crystal, case, method, remark, "isotropic hyperfine coupling constant A_iso of the 91Zr nucleus with the most spin density, charge state 0 [MHz]"
H_i near the a-ZrO2/a-Al2O3 interface, "1.9 Å into the amorphous ZrO2 from interface 2, bonded to 1 O at charge +1, bonded to 2 Zr at charge -1", HSE06, "one site in one model; the H stays a proton, with its electrons on the stack's own atoms; this method missed its lab check", 38.9
V_O–Cl complex near the o-Hf0.5Zr0.5O2(100)/a-Al2O3 interface, 0.0 Å into the amorphous Al2O3 from interface 1, HSE06, one site in one model; this method missed its lab check, 108.0